DFT results

Task: estimate the DFT-r2SCAN result for the (101) surface of Zr3Te [I-4] (ending in Te over Zr).
Answer: vacuum work function 3.58 eV